Q: What does HSE06 on r2SCAN geometries give for an In atom (bonded to 5 O; 3.67 Å from the defect) at interstitial H (charge +1; as a hydroxyl; nearest metals Zn at 2.4 Å, In at 2.6 Å, Zn at 2.8 Å, Ga at 3.2 Å and Ga at 3.4 Å) in amorphous In-Ga-Zn oxide (In:Ga:Zn = 3:2:1) (remark: such values missed their lab check, which had only other elements; a learned potential made the glass)?
A: The ¹¹⁵In quadrupole coupling C_Q (eQV_zz/h) is 163 MHz.

Task: estimate the r²SCAN result for Sc-site Ru at the coincidence interface of Al3Sc(111) on O-terminated α-quartz SiO2(0001) (one solute atom per 0.87 nm², matched at 3:4 surface cells, rotated by 30°, SiO2 strained by 1.7% and 1.7%) (remark: not checked against measurements; an idealized interface, with no sites tried inside the SiO2; the partner has distorted; a lower structure may exist; the conductor would break within itself first; the fracture surfaces are metastable; the bare oxygen-rich face may have a lower form).
Answer: E_FS^seg, bulk Al3Sc substitutional site to Al3Sc fracture surface (negative if bound) -1.49 eV

Q: What does r2SCAN+rVV10 give for a bilayer of MoSiGeN4 (N-Si-N-Mo-N-Ge-N from the bottom) on MoSiGeN4 (N-Ge-N-Mo-N-Si-N from the bottom) with its upper layer shifted 1/6 of the cell's long diagonal from AbBcBbA AbBcBbA stacking (sites lettered from the bottom, anions in capitals, AbBcBbA BcCaCcB is at 1/3) (remark: not checked against measurements)?
A: The energy difference from the AbBcBbA BcCaCcB stacking is 42.28 meV per unit cell, the interlayer spacing d (between the facing atomic planes) is 3.282 Å and the electrostatic potential step Δφ across the slab (vacuum above minus below) is 28.8 mV.

Q: What does HSE06-D3(BJ)//r2SCAN+rVV10 give for the etch step (*Ge)GeH3 + H(g) → *Ge• + GeH4(g) (H• breaking the last Ge-Ge back bond; once the site has reacted with 2 H2) on Ge(110):H with one H per top Ge (1.36 nm² cell) (remark: this method missed its lab check on barriers; no saddle was found; semilocal DFT tends to lower or remove radicals' barriers)?
A: The largest cumulative energy rise from any state to a later one on the reaction and desorption pathway is 0.37 eV.

Q: What does HSE06 on r2SCAN+rVV10 geometries give for zinc blende BeO with Mg on 16.7% of the cation sites (stress-free, one quasi-random Be40Mg8O48 cell) (remark: not checked against measurements)?
A: The energy referenced to the wurtzite polymorph is 34.3 meV per formula unit.

Task: estimate the r2SCAN+rVV10 result for the reaction Ta-N + HBr → Ta-Br + H-N of one molecule with one Ta-N bond in amorphous-phase Ta3N5 (at one 2.12 Å bond picked as typical, with the attacked Ta bonded to 6 N, and the leaving N to 4 Ta at angles of 88°, 99° and 171° to the bond) (remark: a learned potential made the glass; other bonds change too).
Answer: zero-point shift in the energy of the molecular precursor state at the bond (free gas and empty glass as reference) 0.10 eV and reaction-energy zero-point correction ΔZPE (free gas and pristine glass as reference) 0.18 eV

Q: What does optB88-vdW//rev-vdW-DF2 give for the reaction 5 MoO2Br2(g) + 18 SiH3N(CH3)2(g) → Mo5Si3(s) + 18 HN(CH3)2(g) + 5 SiBr2(g) + 10 SiO(g) + 18 H2(g) (remark: this method missed its lab check, putting depositions too far uphill)?
A: The reaction energy from total electronic energies is 18.23 eV, the free energy of reaction, ΔG_r, at 200 °C and a partial pressure of 1 bar for each gas is 1.13 eV, the free energy of reaction, ΔG_r, at 300 °C and a partial pressure of 1 bar for each gas is -2.41 eV and the free energy of reaction, ΔG_r, at 400 °C and a partial pressure of 1 bar for each gas is -5.92 eV.

Task: estimate the HSE06 result for yttrium replacing tellurium in α-TeO2 (space group P41212) (remark: not checked against measurements).
Answer: upper limit of the stable charge-state range 3 e and lower end of the stable charge-state range -1 e

Q: What does HSE06 on r2SCAN geometries give for an O atom (bonded to 2 Ga and 1 Zn; 3.55 Å from the defect) at interstitial H (charge -1; as H on metal; nearest metals Zn at 1.6 Å, Zn at 1.8 Å, Zn at 2.9 Å, In at 3.3 Å and Ga at 3.5 Å) in a-InGaZnO (In:Ga:Zn = 1:2:1) (remark: such values missed their lab check; a learned potential made the glass; usually not the lowest form at this charge; includes a lasting rearrangement of the glass)?
A: The ¹⁷O quadrupolar coupling constant C_Q is 4.08 MHz.

Task: estimate the r²SCAN result for B diffusion along the symmetrical [1-10] tilt boundary (Σ = 3, (111) boundary plane) in face-centred cubic Cu (remark: this method missed its lab check).
Answer: solute segregation energy from the preferred site in bulk copper (negative for binding) 0.01 eV

Q: What does RPBE on rescaled rev-vdW-DF2 geometries give for inward diffusion of H at the stepped Ir(211) surface (the most weakly bound atom of an adsorbed layer of 15.1 H atoms/nm² (11 per cell), with the others left on the surface, from its most stable site up to 2.15 Å deep to that 2.15 to 4.3 Å deep) (remark: not checked against measurements; not the effective barrier, as the route passes a lower minimum that would trap the atom)?
A: The saddle-point energy relative to the initial site, ZPE not included is 0.36 eV.

Task: estimate the r2SCAN ΔSCF on r2SCAN+rVV10 geometries result for a Cl atom (in Cl3Ti; bonded to Ti, and to 2 Y of the surface; one of 2 alike) of the adsorbed product of the step O-H* + TiCl4 → O-TiCl3* + HCl on hydroxylated cubic bixbyite Y2O3(111) (3.1 bridging OH/nm²) (coverage 0.52 per nm²) (remark: not checked against measurements; the product may have lower forms).
Answer: Cl 2p3/2 core-level shift (CLS) from the line of Cl bound to Ti in gas-phase TiCl4 -3.31 eV, Cl 2p3/2 BE shift, initial-state part (reference: Cl bonded to Ti in gas-phase TiCl4) -2.37 eV and final-state contribution to the Cl 2p3/2 core-level shift relative to Cl bonded to Ti in gas-phase TiCl4 -0.94 eV